{"formula": "Cu3Au2Zn8", "sg": "Cmmm", "xc": "DFT-r2SCAN", "average Cu Bader charge [e]": -0.26, "average Au Bader charge [e]": -0.83, "average Zn Bader charge [e]": 0.30}
{"formula": "In5Sb", "sg": "Cmmm", "xc": "DFT-r2SCAN", "average In Bader charge [e]": 0.08, "average Sb Bader charge [e]": -0.38}
{"formula": "Ta2V3C4", "sg": "C2/m", "xc": "DFT-r2SCAN", "average Ta Bader charge [e]": 1.39, "average V Bader charge [e]": 1.46, "average C Bader charge [e]": -1.79}
{"formula": "ZrTa2Te6", "sg": "C2/m", "xc": "r2SCAN+rVV10", "average Zr Bader charge [e]": 1.67, "average Ta Bader charge [e]": 1.34, "average Te Bader charge [e]": -0.72}
{"formula": "Ir2CrGa", "sg": "P4/mmm", "xc": "DFT-r2SCAN", "average Ir Bader charge [e]": -0.93, "average Cr Bader charge [e]": 1.07, "average Ga Bader charge [e]": 0.79}
{"formula": "Zr4AuC2S", "sg": "P-6m2", "xc": "DFT-r2SCAN", "average Zr Bader charge [e]": 1.78, "average Au Bader charge [e]": -1.31, "average C Bader charge [e]": -2.20, "average S Bader charge [e]": -1.41}
{"formula": "EuNi2B2C", "sg": "I4/mmm", "xc": "DFT-r2SCAN", "average Eu Bader charge [e]": 1.49, "average Ni Bader charge [e]": -0.09, "average B Bader charge [e]": 0.51, "average C Bader charge [e]": -2.33}
{"formula": "calcium fluorotitanate", "sg": "R-3", "xc": "DFT-r2SCAN", "average Ca Bader charge [e]": 1.73, "average Ti Bader charge [e]": 2.57, "average F Bader charge [e]": -0.72}
{"formula": "Cs4AuCl3", "sg": "Cmmm", "xc": "r2SCAN+rVV10", "average Cs Bader charge [e]": 0.83, "average Au Bader charge [e]": -0.78, "average Cl Bader charge [e]": -0.85}
{"formula": "HfZrAu", "sg": "P4/mmm", "xc": "DFT-r2SCAN", "average Au Bader charge [e]": -1.52}
{"formula": "Ba3HoRu2O9", "sg": "P63/mmc", "xc": "DFT-r2SCAN", "average Ba Bader charge [e]": 1.61, "average Ho Bader charge [e]": 2.15, "average Ru Bader charge [e]": 1.94, "average O Bader charge [e]": -1.21}
{"formula": "Li3SrP2", "sg": "C2/m", "xc": "DFT-r2SCAN", "average Li Bader charge [e]": 0.85, "average Sr Bader charge [e]": 1.41, "average P Bader charge [e]": -1.99}
{"formula": "NiAgIn4", "sg": "P4/mmm", "xc": "DFT-r2SCAN", "average Ni Bader charge [e]": -0.58, "average Ag Bader charge [e]": -0.61, "average In Bader charge [e]": 0.30}
{"formula": "Y2Pd12Sn7", "sg": "P-3", "xc": "DFT-r2SCAN", "average Y Bader charge [e]": 1.73, "average Pd Bader charge [e]": -0.54, "average Sn Bader charge [e]": 0.43}
{"formula": "ScMg2Ga", "sg": "P4/mmm", "xc": "DFT-r2SCAN", "average Sc Bader charge [e]": 1.24, "average Ga Bader charge [e]": -2.64}
{"formula": "MnAg3Au6", "sg": "P-1", "xc": "DFT-r2SCAN", "average Mn Bader charge [e]": 1.03, "average Ag Bader charge [e]": 0.21, "average Au Bader charge [e]": -0.28}